full-Heusler Co₂CrAl
functional: r²SCAN
K0: 216 GPa